Simulation summary

At the r2SCAN meta-GGA level, reidite (ZrSiO4) [I41/a] shows an average on-site harmonic force constant for zirconium of 354 N/m, an average on-site harmonic force constant for silicon of 627 N/m and an average on-site harmonic force constant for oxygen of 305 N/m.
According to r2SCAN meta-GGA, Y6TeO12 [R-3] has an average on-site harmonic force constant for yttrium of 244 N/m, an average on-site harmonic force constant for tellurium of 695 N/m and an average on-site harmonic force constant for oxygen of 193 N/m.
According to r2SCAN+rVV10, MoCrSe2S2 [P-6m2] has an average on-site harmonic force constant for chromium of 231 N/m, an average on-site harmonic force constant for molybdenum of 394 N/m, an average on-site harmonic force constant for selenium of 145 N/m and an average on-site harmonic force constant for sulfur of 200 N/m.
According to r2SCAN+rVV10, C10H12O14Y2 [P-1] has an average on-site harmonic force constant for yttrium of 238 N/m, an average on-site harmonic force constant for hydrogen of 237 N/m, an average on-site harmonic force constant for carbon of 857 N/m and an average on-site harmonic force constant for oxygen of 444 N/m.
According to r2SCAN meta-GGA, K2CdCr2O8·2H2O [P-1] has an average on-site harmonic force constant for potassium of 42 N/m, an average on-site harmonic force constant for cadmium of 142 N/m, an average on-site harmonic force constant for chromium of 1005 N/m, an average on-site harmonic force constant for oxygen of 316 N/m and an average on-site harmonic force constant for hydrogen of 245 N/m.
According to r2SCAN meta-GGA, B82-AlZr2 [P63/mmc] has an average on-site harmonic force constant for zirconium of 125 N/m and an average on-site harmonic force constant for aluminum of 114 N/m.
At the r2SCAN meta-GGA level, Pb2Hg4O(NO3)6 [Fd-3m] shows an average on-site harmonic force constant for lead of 54 N/m, an average on-site harmonic force constant for mercury of 163 N/m, an average on-site harmonic force constant for nitrogen of 902 N/m and an average on-site harmonic force constant for oxygen of 356 N/m.
At the r2SCAN+rVV10 level, BaSm2S4 [Pnma] shows an average on-site harmonic force constant for barium of 75 N/m, an average on-site harmonic force constant for samarium of 132 N/m and an average on-site harmonic force constant for sulfur of 96 N/m.
According to r2SCAN+U, La3YFe4O12 [Pm] has an average on-site harmonic force constant for lanthanum of 188 N/m, an average on-site harmonic force constant for yttrium of 175 N/m, an average on-site harmonic force constant for iron of 246 N/m and an average on-site harmonic force constant for oxygen of 160 N/m.
At the r2SCAN meta-GGA level, Ba2AuScO6 (barium gold scandium oxide) [Fm-3m] shows an average on-site harmonic force constant for barium of 113 N/m, an average on-site harmonic force constant for gold of 707 N/m, an average on-site harmonic force constant for scandium of 203 N/m and an average on-site harmonic force constant for oxygen of 170 N/m.
According to r2SCAN meta-GGA, SrAl2GeO6 [C2/c] has an average on-site harmonic force constant for strontium of 105 N/m, an average on-site harmonic force constant for aluminum of 455 N/m, an average on-site harmonic force constant for germanium of 633 N/m and an average on-site harmonic force constant for oxygen of 286 N/m.
At the r2SCAN+rVV10 level, Sr2SeS [R-3m] shows an average on-site harmonic force constant for strontium of 82 N/m, an average on-site harmonic force constant for selenium of 81 N/m and an average on-site harmonic force constant for sulfur of 76 N/m.